| Formula | Symmetry | Case | Functional | Remark | Substitution energy E$_{sub}$ [eV] |
|---|---|---|---|---|---|
| WO3 | P4/nmm | Te substituting for W, 1 in 8 | r2SCAN-L | - | 6.00 |
| LaYb$_{3}$S$_{6}$ | P2$_{1}$/m | As$_\text{S}$ defect (site 1 of 6), 1 of 24 replaced | DFT-PBEsol | - | 0.14 |
| Hf$_{5}$Mo$_{5}$Ge$_{6}$ | P321 | Al$_\text{Ge}$ defect (next to 2 Ge, 5 Hf and 4 Mo), 1 of 12 replaced | PET-OMAD-S (machine-learned potential) | - | 0.71 |
| ordered Mg$_{0.25}$Cd$_{0.75}$Se$_{0.25}$Te$_{0.75}$ | Amm2 | Cl$_\text{Se}$ defect, 1 of 4 replaced | r2SCAN+D3(BJ) | doubtful | 0.67 |
| rutile germanium(IV) oxide | - | H$_\text{O}$ defect, 1 of 16 replaced | DFT-r2SCAN | - | 5.53 |
| In$_{3}$Se$_{4}$ | R-3m | Hf$_\text{In}$ defect (6-fold site), 1 of 12 replaced | SevenNet-0 (machine-learned potential) | doubtful: it includes the strain energy of another functional's geometry | -2.17 |
| sanmartinite (zinc tungsten oxide) | - | Ge$_\text{W}$ defect, 1 of 4 replaced | AM05 | doubtful: it includes the strain energy of another functional's geometry | 6.84 |
| burnt lime (CaO) | - | Sn$_\text{Ca}$ defect, 1 of 16 replaced | SevenNet-0 (machine-learned potential) | - | 4.48 |
| LaYBiTe | R3m | P$_\text{Te}$ defect, 1 of 7 replaced | DFT-r2SCAN | - | -0.24 |
| Y3Sc3In2N8 | Pm | Hg substituting for In (site 1 of 2), 1 in 4 | optB86b-vdW | doubtful: it includes the strain energy of another functional's geometry | 2.72 |
| ScZrSi | P31m | Ge$_\text{Si}$ defect (next to 6 Sc and 3 Zr), 1 of 18 replaced | DFT-PBEsol | - | -0.09 |
| Ni$_{4}$AgIn | F-43m | Fe$_\text{Ni}$ defect, 1 of 16 replaced | PET-OMat-S (machine-learned potential) | - | 0.22 |
| BaZn$_{3}$Al$_{4}$ | P4/mmm | Si$_\text{Al}$ defect, 1 of 16 replaced | r2SCAN+rVV10+SOC | doubtful | 0.35 |
| Al$_{6}$C$_{3}$N$_{2}$ | R-3m | Pb$_\text{Al}$ defect (next to 3 C), 1 of 18 replaced | TM | doubtful: it includes the strain energy of another functional's geometry | 4.95 |
| ordered Rb$_{0.5}$Na$_{0.5}$MgBi | P4mm | Li$_\text{Mg}$ defect, 1 of 8 replaced | DFT-PBEsol | - | 0.19 |
| B-divanadium pentoxide | - | Rh$_\text{V}$ defect, 1 of 8 replaced | DFT-PBEsol | - | 6.58 |
| ordered VW$_{0.5}$Mo$_{0.5}$Si$_{4}$ | P2/m | Ga$_\text{Si}$ defect (next to 1 Mo, 5 Si, 2 V and 2 W), 1 of 16 replaced | PET-MAD-S 1.6 (machine-learned potential) | - | 0.76 |
| CaYIr$_{4}$ | F-43m | Lu$_\text{Y}$ defect, 1 of 4 replaced | r2SCAN+SOC | - | 0.04 |
| RbKCuAs | P2$_{1}$/m | Ca$_\text{Rb}$ defect, 1 of 8 replaced | PET-OMAD-S (machine-learned potential) | doubtful: it relaxed to a cell whose proportions differ from the given one's by over 8% | -0.16 |
| Ag2CdSiS4 | Pmn21 | Sb substituting for Si, 1 in 4 | DFT-PBEsol | - | 2.50 |
| In$_{5}$AlP$_{3}$Sb$_{3}$ | Cm | Te$_\text{Sb}$ defect (next to 4 In), 1 of 9 replaced | DFT-PBEsol | doubtful | -0.23 |
| tetragonal tin disulfide (SnS2) | I41/amd, tetragonal | substitutional Re impurity at the Sn site, 1 in every 8 substituted | DFT-r2SCAN | - | 0.53 |
| ordered Cd$_{0.125}$Hg$_{0.25}$Zn$_{0.625}$S | P3m1 | Cl$_\text{S}$ defect (site 5 of 8), 1 of 24 replaced | DFT-r2SCAN | - | 0.95 |
| HfNb2C2 | C2/m | Y substituting for Hf, 1 in 7 | vdW-DF3-opt2 | doubtful: it includes the strain energy of another functional's geometry | 1.04 |